Computed values

r2SCAN+rVV10 gives Hg7Cd8TaTe8Se8 [P1] an incompressibility of 42 GPa.